{"compound": "Ta4WMo5", "space_group": "P4/mmm", "system": "(110) surface, 9.0 Å film", "method": "r2SCAN+SOC", "remark": "doubtful", "electronic DOS in a window of about ±0.2 eV centered on the Fermi energy [states/eV per atom]": 0.678}
{"compound": "Nb4Pt", "space_group": "Fmmm", "system": "(100) surface, 5.2 Å film", "method": "HSE06", "remark": "doubtful", "electronic DOS in a window of about ±0.2 eV centered on the Fermi energy [states/eV per atom]": 0.621}